Calculated properties

GGA-PBEsol gives the (11-20) surface of CsAsF6 (R-3) (11.1 Å film) an ionization potential (IP) of 9.11 eV. SevenNet-0+D3(BJ) (machine-learned potential) gives Sb2STe2 (R3m, rhombohedral) an elastic constant C44 of 3.12 GPa and a νH of 0.419. GGA-PBE predicts that Zn2SSe (P3m1, trigonal) has a cell parameter a of 3.952 Å and a c-axis length of 19.40 Å. GGA-PBE gives HfSnS4 (C2/m) a DOS near EF (about ±0.2 eV) of 0.083 states/eV per atom. rev-vdW-DF2 predicts that SnPt2S6 (C2/m, monoclinic) (remark: doubtful) has a CBM effective mass of 0.49 m₀. GGA-PBEsol gives the (11-20) surface of SnSiGe2 (R3m) (6.2 Å film, hydrogen-capped) a surface energy γ relative to the bulk crystal and gas-phase H2 of 0.268 J/m². GGA-PBEsol gives the (111) surface of fluorite-type AuGa2 (14.1 Å film) an avg. NN distance rNN of 2.619 Å, a film thickness (nucleus to nucleus) of 12.08 Å and a shortest nearest-neighbor distance of 2.596 Å. r²SCAN predicts that a neutral Sn self-interstitial (Sn_i) in SnGe (F-43m, cubic) (32-atom cell) has a DOS near EF (about ±0.4 eV) of 0.231 states/eV per atom.